When CH$_{3}$NC(CH$_{3}$)NCH$_{2}$(a) → CH$_{3}$NC(CH$_{3}$)NCH(a) + H(a) on the Rh(111) facet is calculated with harmonic transition-state theory on RPBE//rev-vdW-DF2, the log₁₀ of the forward rate constant k$_{f}$ (s⁻¹) at 200 °C is 6.8, the log₁₀ of the forward rate constant k$_{f}$ (s⁻¹) at 300 °C is 7.9, the log₁₀ of the forward rate constant k$_{f}$ (s⁻¹) at 400 °C is 8.7, the log10(k$_{rev}$/s⁻¹) at 300 °C, per site at unit coverages is 7.2 and the log₁₀ of the surface reaction probability per collision from the gas phase at 300 °C is -0.1. When gaseous SiMe2F (name: fluorodimethylsilicon) is calculated with ωB97X-D3(BJ), the q$_{Hirshfeld}$(Si) is 0.35 e, the sum of Hirshfeld atomic charges within each CH3 ligand is -0.07 e, the q$_{Hirshfeld}$(F) is -0.21 e, the Hirshfeld spin population ρ$_{spin}$(Si) is 0.74, the sum of Hirshfeld atomic spin populations within each CH3 ligand is 0.1 and the Hirshfeld spin population ρ$_{spin}$(F) is 0.06. When Al on In's site in ZnInGaO4 (space group R3m) (ordered model, neutral, averaged over directions) is calculated with r2SCAN + T-matrix and Boltzmann transport (remark: this method missed its lab check; the real, disordered material conducts heat much less well), the 300 K lattice thermal conductivity at a defect density of 1E17 cm-3 is 24.8 W/(m K), the lattice thermal conductivity (LTC) with 1 × 10^18 defects/cm^3 at T = 300 K is 24.7 W/(m K), the lattice thermal conductivity κ$_{l}$ (300 K, 1e19 defects/cm³) is 24.5 W/(m K), the κ$_{latt}$(300 K) at a defect concentration of 1×10²⁰ cm⁻³ is 22.9 W/(m K) and the κ$_{ph}$ (T = 300 K, n$_{def}$ = 1 × 10²¹ cm⁻³) is 16.0 W/(m K). When a vanadium-on-Si substitution in alpha-quartz SiO$_{2}$ (charge 0, spin 1/2, about C2 symmetry, nucleus: O with 2 Si at 1.61 to 1.62 Å, 3.55 Å from the atom with the most spin, mean of 2 alike) is calculated with PBEsol on HSE06 geometries, the isotropic ¹⁷O HFCC is -1.30 MHz, the anisotropic ¹⁷O hyperfine coupling constant b (A∥ = a + 2b) is -0.30 MHz, the oxygen-17 quadrupole coupling constant (QCC) is -5.20 MHz and the net spin within the atom's Voronoi cell is 0.001 electrons. When the point defect Na$_\text{In}$ in bixbyite In$_{2}$O$_{3}$ (charge -1, spin 1/2, on the In site with 6 O at a mean 2.18 Å, about C1 symmetry, nucleus: O with 3 In at 2.16 to 2.40 Å and 1 Na at 2.48 Å, with the most spin) is calculated with DD-PBE0 on HSE06 geometries (remark: this charge is never the stable one), the isotropic ¹⁷O HFCC is -38.5 MHz, the anisotropic ¹⁷O hyperfine coupling constant b (A∥ = a + 2b) is -122 MHz, the oxygen-17 quadrupole coupling constant (QCC) is -14.0 MHz and the net spin within the atom's Voronoi cell is 0.824 electrons. We ran scalar-relativistic MP2 on a pair of neutral Mg and Si atoms in vacuum (lowest-energy electronic solution found, head-on encounter, energy as E$_{CM}$) (remark: not checked against measurements) and found that its apsis of the collision at 1 eV is 1.952 Å, its apsis of the collision at 3 eV is 1.782 Å, its apsis of the collision at 10 eV is 1.485 Å, its apsis of the collision at 30 eV is 1.124 Å, its apsis of the collision at 100 eV is 0.808 Å and its apsis of the collision at 300 eV is 0.593 Å. We ran DFT (r2SCAN) on the tetragonal (P42/nmc) phase of ZrO$_{2}$ doped with Co on 9.38% of cation sites, with 4.69% of the O sites vacant for charge compensation (fully relaxed, single Zr$_{29}$Co$_{3}$O$_{61}$ SQS) (remark: not checked against measurements) and found that its smallest pseudocubic lattice constant is 5.085 Å, its intermediate edge length of the pseudocubic cell is 5.086 Å and its longest edge of the pseudocubic cell is 5.165 Å. We ran DFT-PBEsol on P substituting for Si at the (211) twin boundary in C11b MoSi2 (one solute atom per 0.85 nm²) (remark: not checked against measurements) and found that its ΔW$_{sep}$ per solute atom (Rice-Wang), solute at the most stable site of either fracture surface, negative for embrittlement is -0.70 eV. When an unsupported (011) nanosheet comprising 6 cationic layers of orthorhombic Pca21-ZrO$_{2}$ (P ∥ c, OH⁻(ads) on the P+ face and H⁺(ads) on the P− face, 1 of each per 38 Å² cell) is calculated with HSE06 on r2SCAN+rVV10 geometries (remark: this method missed its lab check; sensitive to the arrangement of H; the k-mesh can miss a band edge), the ionisation energy from the bulk band edge (polarisation's positive face) is 8.04 eV and the ionisation energy I from bulk E$_{v}$ at the surface with negative bound charge is 6.86 eV. We ran ωB97M-V//ωB97X-D3(BJ) on the gas-phase dissociative ionization e⁻ + ZnEt(OEt) → ZnEt + OEt⁺ (rearranged) + 2 e⁻ (remark: not checked against measurements) and found that its reaction threshold energy from thermochemistry at 0 K is 9.90 eV. When one CO molecule in non-crystalline SiBCN with 8 atom % H (represented by Si$_{28}$B$_{24}$N$_{54}$C$_{8}$H$_{10}$) (at one cell's bottleneck, in a ring of 4 Si, 4 B, 2 C and 6 N atoms, centred 1.84 Å from the nearest atom of the undisturbed glass, closest contact O to H 1.88 Å, at the transition state) is calculated with r2SCAN+rVV10 (remark: the glass is a bond-switching model; for the intact gas, which may also react with the glass), the QTAIM charge of the molecule is -0.17 e, the molecular bond distance d$_{mol}$ is 1.152 Å, the largest single-atom displacement of the glass network is 0.46 Å and the strain energy stored in the glass is 0.31 eV. When (Gd, Ta) co-doped monoclinic ZrO$_{2}$ (P21/c) with 6.25% Gd and 6.25% Ta on the cation sites (fully relaxed, single Zr$_{28}$Gd$_{2}$Ta$_{2}$O$_{64}$ SQS) is calculated with DFT-PBEsol (remark: not checked against measurements; 4f levels left out), the calculated bandgap (counting any defect levels) is 3.48 eV.